Q: What does rev-vdW-DF2 give for Mo2SSeTe6W2 (No. 8)?
A: The mixing energy relative to WMoSTe3 and WMoSeTe3 in the Imm2 structure is 0.187 meV atom⁻¹.